Calculated properties

- hydroxylated anatase TiO2(001), with 4.7 terminal OH per nm², Hf atom (bonded to 4 I, and to 2 O of the surface) of intact adsorbed HfI4, coverage 0.78 per nm²: r2SCAN+rVV10 (remark: the real surface's full reconstruction is left out) distance from Hf to its nearest bonded I neighbour 2.75 Å, longest Hf–I bond 2.92 Å, shortest adsorbate–surface Hf–O distance 2.07 Å, length of the longest bond from hafnium to surface oxygen 2.08 Å, height relative to the topmost heavy atom of the surface before adsorption 1.1 Å